First-principles data

[transition-state theory on optB88-vdW//r2SCAN+rVV10] pristine (100) surface of TiN, reaction InMe3 → InMe2* + Me* (InMe3 = trimethylindium) at a full inhibitor layer of butanethiol (bound by BuSH → C4H9S* + ½ H2; 5.6 per nm²), less one molecule per cell,, 1.78 nm² cell, gas at 10 Pa (remark: not checked against measurements; from a constrained structure, not a true saddle; its electronic state is in doubt; other bonds change too; the inhibitors move aside, over an unknown barrier; the product can fall back, so it assumes a further step that takes 1 s; the reference layer relaxed to a lower form; the top may be a constrained point on the way into the layer; with estimated vibrations): lg(r_net / s⁻¹) per site, competing pathways excluded, T = 150 °C = -16.6, lg(r_net / s⁻¹) per site, competing pathways excluded, T = 250 °C = -16.1, lg(r_net / s⁻¹) per site, competing pathways excluded, T = 350 °C = -15.8
[transition-state theory on rev-vdW-DF2//r2SCAN+rVV10] clean Ru(0001), reaction HfCp2Me2 → C12H15Hf* + H* (by C-H scission; HfCp2Me2 = bis(cyclopentadienyl)dimethylhafnium) at a full inhibitor layer of trimethoxy(propyl)silane (bound by Si(nPr)(OMe)3 → SiC6H15O3* + ½ H2; 1.9 per nm²), less one molecule per cell,, 1.57 nm² cell, gas at 10 Pa (remark: not checked against measurements; with estimated vibrations): Arrhenius activation energy at 250 °C, relative to the adsorbed state = 0.48 eV, base-10 logarithm of the unimolecular rate constant from the adsorbed state in s⁻¹ at 250 °C = 8.5, log10 of the backward rate constant (s⁻¹) at 250 °C = 4.5, decadic logarithm of the reaction probability per incident molecule at 250 °C = 0.0
[transition-state theory on optB88-vdW//r2SCAN+rVV10] bare amorphous HfO₂ surface, reaction [C4H9S]* + Hf(NMe2)4 → NMe2* + [C4H9S]Hf(NMe2)3 (Hf(NMe2)4 = tetrakis(dimethylamido)hafnium) at a full inhibitor layer of butanethiol (bound by BuSH → C4H9S* + H*; 0.8 per nm²), 1.19 nm² cell, gas at 10 Pa (remark: not checked against measurements; in the adsorbed product the ligand only bridges to the surface; one patch of a glass that a learned potential made; with estimated vibrations): EA (Arrhenius) for volatile product desorption at 250 °C = 1.33 eV, common logarithm of k_des in s⁻¹ for the volatile product at 250 °C = 9.5
[r2SCAN+rVV10] clean W(110), reaction Ru(EtCp)2 → Ru(EtCp)* + EtCp* (Ru(EtCp)2 = bis(ethylcyclopentadienyl)ruthenium) at a full inhibitor layer of butanethiol (bound by BuSH → C4H9S* + ½ H2; 6.1 per nm²), less one molecule per cell,, 1.48 nm² cell (remark: not checked against measurements; a structure isn't fully relaxed; from a constrained structure, not a true saddle; the reference layer relaxed to a lower form): transition-state energy relative to the separated reactants = 4.35 eV, activation energy Ea referenced to the adsorbed state = 4.94 eV, ΔETS, inhibited minus uninhibited surface, each at its best site = 7.77 eV
[transition-state theory on rev-vdW-DF2//r2SCAN+rVV10] clean Cu(111), (1-ethyl-1,4-cyclohexadiene)(ethylbenzene)ruthenium adsorbed on a full inhibitor layer of acetylacetone (enol) (bound by Hacac → C5H7O2* + ½ H2; 2.7 per nm²), less one molecule per cell,, 1.48 nm² cell (remark: not checked against measurements; the inhibitors move aside, over an unknown barrier; with estimated vibrations): Arrhenius activation energy for molecular desorption (250 °C) = 0.86 eV, log10(k_des/s⁻¹) for molecular desorption at 150 °C = 8.8, log10(k_des/s⁻¹) for molecular desorption at 250 °C = 10.8, log10(k_des/s⁻¹) for molecular desorption at 350 °C = 12.1
[transition-state theory on r2SCAN+rVV10] a-SiO₂ slab with 4.1 surface OH per nm², reaction O-[C3H9Si]* + AlHMe2 → O-AlHMe* + [C3H9Si]Me (AlHMe2 = hydridodimethylaluminium) at a full inhibitor layer of (dimethylamino)trimethylsilane (bound by SiMe3(NMe2) + H* → SiC3H9* + C2H7N; 2.8 per nm²), 1.45 nm² cell, gas at 10 Pa (remark: not checked against measurements; one patch of a glass that a learned potential made; the slab has a lower form; with estimated vibrations): lg(r_net / s⁻¹) per site, competing pathways excluded, T = 150 °C = -9.1, lg(r_net / s⁻¹) per site, competing pathways excluded, T = 250 °C = -7.7, lg(r_net / s⁻¹) per site, competing pathways excluded, T = 350 °C = -6.8